Computed values

- isolated slab with 6 metal-atom layers built from bulk ferroelectric Pca21 Hf₀.₅Zr₀.₅O₂ in the (100) orientation, c-axis polarization, plane-by-plane Hf/Zr alternation, top and bottom each with 2 NH in place of O per 26 Å² cell: r2SCAN+rVV10 (remark: not checked against measurements) average metal–oxygen bond distance for O bonded to 3 cations at the negatively poled surface 2.08 angstrom, average Bader charge of O bonded to 3 cations at the negative polar face -1.32 e
- isolated slab with 8 metal-atom layers built from bulk ferroelectric Pca21 HfO₂ in the (111) orientation, polar c axis, coverage of 4 H₂O per 45 Å² on each face: r2SCAN+rVV10 (remark: not checked against measurements) average metal–oxygen bond distance for O bonded to 3 cations at the negatively poled surface 2.10 angstrom, average Bader charge of O bonded to 3 cations at the negative polar face -1.31 e, average metal–oxygen bond distance for O bonded to 4 cations at the negatively poled surface 2.17 angstrom, average Bader charge of O bonded to 4 cations at the negative polar face -1.34 e, average length of the bond from OH to its 1 coordinating metal ion at the negative polar termination 2.06 angstrom, mean q_Bader of OH bound to 1 cation (P− surface) -0.67 e
- isolated slab with 10 metal-atom layers built from bulk ferroelectric Pca21 ZrO₂ in the (111) orientation, polar c axis, 46 Å² surface cell with 4 H₂O adsorbed per face and 1 H⁺ moved from the P+ face to the P− face: r2SCAN+rVV10 (remark: not checked against measurements) mean cation–O bond length for 3-coordinate O on the positively polarized surface 2.14 angstrom, average Bader charge of O_3c on the P+ surface -1.31 e, mean cation–O bond length for 4-coordinate O on the positively polarized surface 2.20 angstrom, average Bader charge of O_4c on the P+ surface -1.34 e, avg. OH–cation bond length (OH bound to 1 cation, positive polar face) 2.12 angstrom, mean Bader charge on OH bonded to 1 cation at the positive polar face -0.71 e
- free-standing (110) film of 10 cation layers cut from zinc blende (F-43m) AlN, orientation referred to a 4.4 Å × 4.4 Å × 4.4 Å cell, 2×2 periodic cell, after adsorption of 5 H₂O per 54 Å² on each face: r2SCAN+rVV10 (remark: not checked against measurements) avg. bond length of surface O (CN = 3) 1.82 angstrom, mean Bader charge of 3-coordinate oxygen at the surface -1.69 e, average M–OH bond length for surface OH coordinated to 1 cation 1.75 angstrom, mean QTAIM charge of surface OH with 1 nearest-neighbour cation -0.84 e